Simulation summary

Q: What does PBE0-D3(BJ) give for gaseous Al(allyl)Me2?
A: The dipole moment is 0.71 D, the E(HOMO) is -6.56 eV, the computed ΔE_HOMO-LUMO is 5.97 eV, the zero-point energy (ZPE) is 370.7 kJ mol⁻¹, the standard absolute molar entropy, 298 K is 398 J/(mol K) and the calculated harmonic wavenumber of the strongest IR absorption band is 900 1/cm.

Task: estimate the RPBE//rev-vdW-DF2 result for Si(CH3)(OH)(ads) → CH3(ads) + SiOH(ads) on W(110) (remark: not checked against measurements).
Answer: reaction energy with each species adsorbed separately -0.47 eV

Task: estimate the DFT (PBEsol) result for the 8-formula-unit SrTiO3 perovskite supercell with 5 Ca substituted for Sr (one quasi-random cell, stress-free, space group Pm) (remark: not checked against measurements).
Answer: softest optical mode frequency at Γ (40 atoms per cell, LO-TO splitting not included) 70 1/cm and highest Γ-point optical phonon frequency (40-atom cell, without LO-TO splitting) 809 1/cm

Q: What does r²SCAN+rVV10 give for Hf0.5Zr0.5O2 (polar orthorhombic, No. 29) doped with Y and Ta on 3.12% and 3.12% of the cation sites respectively (zero pressure, single Hf15Zr15YTaO64 SQS realization, uniform (no nucleation or domain walls) switching through the tetragonal phase) (remark: not checked against measurements)?
A: The polarization switching barrier is 57.1 meV per formula unit, the ΔE between final and initial polarization states, E_final − E_initial, with dopants kept on their original sites is -1.2 meV per formula unit and the half of the polarisation reversal 2P_s along the c-axis is 53.4 μC cm⁻².